Computed values

| Compound | Symmetry | Method | Result |
|---|---|---|---|
| Rh-In compound RhIn3 | P4_2/mnm | r2SCAN | average Bader volume of Rh 19.8 Å3; average Bader volume of In 23.0 Å3 |
| SrCu2F8 (strontium copper fluoride) | I422 | r2SCAN | average Bader volume of Sr 16.5 Å3; average Bader volume of Cu 9.1 Å3; average Bader volume of F 15.0 Å3 |
| SrLaInO4 | Pca21 | r2SCAN | average Bader volume of Sr 17.2 Å3; average Bader volume of La 19.6 Å3; average Bader volume of In 11.4 Å3; average Bader volume of O 15.3 Å3 |
| NpBr2Cl3 | Imm2 | r2SCAN+rVV10 | average Bader volume of Np 17.8 Å3; average Bader volume of Br 40.0 Å3; average Bader volume of Cl 33.6 Å3 |
| HgBeSe2 (mercury beryllium selenide) | P-4m2 | r2SCAN | average Bader volume of Hg 25.5 Å3; average Bader volume of Be 2.6 Å3; average Bader volume of Se 31.3 Å3 |
| Sc8CP3S4 | R-3m | r2SCAN | average Bader volume of Sc 10.4 Å3; average Bader volume of C 19.9 Å3; average Bader volume of P 25.8 Å3; average Bader volume of S 25.1 Å3 |
| C14H12N2O6 | P2_1/c | r2SCAN+rVV10 | average Bader volume of C 9.8 Å3; average Bader volume of H 5.8 Å3; average Bader volume of O 14.7 Å3; average Bader volume of N 7.1 Å3 |
| La-Cu-Au compound LaCuAu | P-6m2 | r2SCAN | average Bader volume of La 22.2 Å3; average Bader volume of Cu 18.4 Å3; average Bader volume of Au 27.2 Å3 |